Simulation summary

- tantalum monoboride (010) on AuSn₄(010): r²SCAN+rVV10 work of separation per unit area 3.19 J/m², minimum distance across the interface d_min 2.70 Å, contact potential across the interface -0.175 eV
- diiron boride (101) on top of magnesium silicon nitride (100): r²SCAN+rVV10 with HSE06 band edges (remark: this method failed a lab check: a barrier's change between two metals on one substrate) electron Schottky barrier 2.98 eV, hole Schottky barrier 2.61 eV
- C2/m MgV2O6(001) on P63/mmc WSe2(0001): r²SCAN+rVV10 with HSE06 band edges valence band offset (film relative to the substrate) -2.99 eV, conduction band offset (film relative to the substrate) -0.426 eV
- AuSn(101̄1) on top of zirconium germanate (112): r²SCAN+rVV10 with HSE06 band edges (remark: this method failed a lab check: a barrier's change between two metals on one substrate) electron Schottky barrier 2.33 eV, hole Schottky barrier 3.49 eV
- tricalcium tungstate (001)/copper gallium sulfide (101) junction: r²SCAN+rVV10 with HSE06 band edges valence band offset (film relative to the substrate) -2.64 eV, conduction band offset (film relative to the substrate) -0.200 eV
- lithium phosphide (0001)/hafnium oxide (010) [Pbca] junction: r²SCAN+rVV10 with HSE06 band edges valence band offset (film relative to the substrate) 3.80 eV, conduction band offset (film relative to the substrate) -0.923 eV
- VNi₉Al₂ (P4/mmm, #123): DFT (r2SCAN) volume per atom 10.9 Å^3/atom
- Zn₄Se₃S (R3m, #160): hybrid DFT (HSE06) electron complexity factor (HSE06) 1, HSE06 electron effective mass along the lightest direction 0.16 m_0, HSE06 electron effective mass along the heaviest direction 0.16 m_0, HSE06 minimum direct CB1–CB2 splitting near the CBM 1.09 eV, assured Fermi surface complexity factor for electrons from HSE06 1, assured electron DOS mass m_de calculated with the HSE06 hybrid functional 0.16 m_0